First-principles data

revPBE gives monoclinic ordered Hg$_{0.25}$Zn$_{0.75}$Te$_{0.25}$Se$_{0.75}$ [Cm, monoclinic] (remark: doubtful: it includes the strain energy of another functional's geometry) a formation energy referenced to the Cm phases of HgZn$_3$Se$_4$ and HgZn$_3$Te$_4$ of 15.20 meV atom⁻¹.

revPBE gives monoclinic ordered Hg$_{0.25}$Zn$_{0.75}$Te$_{0.75}$Se$_{0.25}$ [Cm, monoclinic] (remark: doubtful: it includes the strain energy of another functional's geometry) a formation energy referenced to the Cm phases of HgZn$_3$Se$_4$ and HgZn$_3$Te$_4$ of 13.01 meV atom⁻¹.